Simulation summary

- MgSTe$_{3}$Zn$_{3}$ (Amm2): PBEsol transverse elastic wave velocity in the polycrystal 1.998 km/s, Debye characteristic temperature from elastic data 222.6 K
- Sr-Mg-Mn-Pt compound SrMgMnPt$_{2}$ (I$\bar{4}$m2): PBEsol (remark: not the ground state) transverse elastic wave velocity in the polycrystal 1.910 km/s, Debye characteristic temperature from elastic data 234.1 K
- La2Rh4NiPtB2 (I4/mmm): PET-OMat-S (machine-learned potential) transverse elastic wave velocity in the polycrystal 2.320 km/s, Debye characteristic temperature from elastic data 310.9 K
- Cd2TeSe (P-4m2): PET-OMAD-S (machine-learned potential) transverse elastic wave velocity in the polycrystal 1.540 km/s, Debye characteristic temperature from elastic data 164.2 K
- BiCaCdK$_{2}$Sb (I2$_{1}$2$_{1}$2$_{1}$): PET-MAD-S 1.6 (machine-learned potential) transverse elastic wave velocity in the polycrystal 1.742 km/s, Debye characteristic temperature from elastic data 174.8 K
- Zr$_{3}$TiPb$_{2}$O$_{4}$ (zirconium titanium lead oxide) (Amm2): MACE-MPA-0 (machine-learned potential) transverse elastic wave velocity in the polycrystal 1.978 km/s, Debye characteristic temperature from elastic data 263.3 K
- GeRu$_{10}$Si (C2/m): PBEsol transverse elastic wave velocity in the polycrystal 2.762 km/s, Debye characteristic temperature from elastic data 389.6 K
- CsSnH (cesium tin hydride) (Ama2): AM05 transverse elastic wave velocity in the polycrystal 1.226 km/s, Debye characteristic temperature from elastic data 125.2 K
- Hf-Ti-Fe compound HfTi$_{2}$Fe (Immm): PBEsol transverse elastic wave velocity in the polycrystal 2.753 km/s, Debye characteristic temperature from elastic data 365.9 K
- As$_{4}$BeGe$_{2}$Zn (I$\bar{4}$): PET-OMat-S (machine-learned potential) transverse elastic wave velocity in the polycrystal 2.931 km/s, Debye characteristic temperature from elastic data 345.3 K
- Y$_{2}$Co$_{2}$Te (yttrium cobalt telluride) (P$\bar{6}$m2): PBEsol transverse elastic wave velocity in the polycrystal 2.561 km/s, Debye characteristic temperature from elastic data 308.5 K
- Cu2TlBSe4 (I-4): PET-OMAD-S (machine-learned potential) transverse elastic wave velocity in the polycrystal 2.036 km/s, Debye characteristic temperature from elastic data 247.8 K
- barium gallate (BaGa$_{2}$O$_{4}$) (Ama2): HSE06 transverse elastic wave velocity in the polycrystal 2.524 km/s, Debye characteristic temperature from elastic data 334.9 K
- Ba4AsBr4Cl (Immm): PBEsol transverse elastic wave velocity in the polycrystal 1.634 km/s, Debye characteristic temperature from elastic data 161.8 K
- In$_{2}$ZnZrN$_{4}$ (indium zinc zirconium nitride) (Pm): PBEsol transverse elastic wave velocity in the polycrystal 2.770 km/s, Debye characteristic temperature from elastic data 379.9 K
- RuBiSe (P21/c): PBEsol transverse elastic wave velocity in the polycrystal 2.654 km/s, Debye characteristic temperature from elastic data 319.5 K
- MgCdZn2Se2S2 (C2): CAM-B3LYP transverse elastic wave velocity in the polycrystal 2.502 km/s, Debye characteristic temperature from elastic data 290.6 K
- K$_{2}$AcLaSe$_{4}$ (potassium actinium lanthanum selenide) (P2/m): PBEsol transverse elastic wave velocity in the polycrystal 2.004 km/s, Debye characteristic temperature from elastic data 207.8 K
- O$_{7}$Sc$_{2}$SiSn (Cm): PBEsol transverse elastic wave velocity in the polycrystal 3.489 km/s, Debye characteristic temperature from elastic data 497.0 K
- Ca$_{2}$CoNiP$_{4}$Pd$_{2}$ (C222): PET-OMat-S (machine-learned potential) transverse elastic wave velocity in the polycrystal 3.098 km/s, Debye characteristic temperature from elastic data 411.3 K
- Br$_{4}$Fr$_{2}$IP (I4mm): PBEsol transverse elastic wave velocity in the polycrystal 1.094 km/s, Debye characteristic temperature from elastic data 105.7 K
- Sr4SeTe3 (Cmmm): PBEsol transverse elastic wave velocity in the polycrystal 2.185 km/s, Debye characteristic temperature from elastic data 221.8 K
- In3GaSb2As2 (Cm): PBEsol transverse elastic wave velocity in the polycrystal 2.079 km/s, Debye characteristic temperature from elastic data 222.9 K
- MgScInSi (Pmmm): HSE12s transverse elastic wave velocity in the polycrystal 2.749 km/s, Debye characteristic temperature from elastic data 338.7 K
- SrCdO2 (Pnma): PBEsol transverse elastic wave velocity in the polycrystal 2.729 km/s, Debye characteristic temperature from elastic data 369.3 K
- BaSrZn$_{4}$O$_{6}$ (barium strontium zinc oxide) (C2/m): MACE-MPA-0+D3(BJ) (machine-learned potential) transverse elastic wave velocity in the polycrystal 3.060 km/s, Debye characteristic temperature from elastic data 431.4 K
- BiLaRb$_{2}$S$_{2}$Te$_{2}$ (P2/m): PBEsol transverse elastic wave velocity in the polycrystal 1.876 km/s, Debye characteristic temperature from elastic data 190.8 K
- Sr-Pt-Co compound Sr$_{2}$PtCo$_{3}$ (R$\bar{3}$m): PBEsol transverse elastic wave velocity in the polycrystal 1.988 km/s, Debye characteristic temperature from elastic data 257.4 K
- KAgO2 (C2/m): PBEsol+D3 (remark: doubtful: it relaxed to a cell whose proportions differ from the given one's by over 8%) transverse elastic wave velocity in the polycrystal 2.200 km/s, Debye characteristic temperature from elastic data 295.3 K
- V-W-Rh-Pd compound VWRhPd (Pmmm): r²SCAN transverse elastic wave velocity in the polycrystal 3.179 km/s, Debye characteristic temperature from elastic data 435.9 K
- BiMnO$_{6}$Sb (P312): HSE06 transverse elastic wave velocity in the polycrystal 2.675 km/s, Debye characteristic temperature from elastic data 381.3 K
- Ba$_{2}$In$_{6}$BiSb (barium indium bismuth antimonide) (Amm2): PET-OMat-S (machine-learned potential) (remark: doubtful: it relaxed to a cell whose proportions differ from the given one's by over 8%) transverse elastic wave velocity in the polycrystal 0.758 km/s, Debye characteristic temperature from elastic data 79.16 K